amorphous HfO2 surface with an OH density of 6.7 nm⁻², HfCl4 adsorbed on a full inhibitor layer of pinacolborane (bound by HBpin + H* → BC6H12O2* + H2; 3.3 per nm²), less one molecule per cell,, in-plane cell area 1.19 nm², pressure of the gas 10 Pa
functional: transition-state theory on rev-vdW-DF2//r2SCAN+rVV10
remark: not checked against measurements; it binds more strongly between the inhibitors; one patch of a glass that a learned potential made; with estimated vibrations
common logarithm of the fraction of sites occupied by the intact molecule at equilibrium at 250 °C, disregarding reactions: -8.4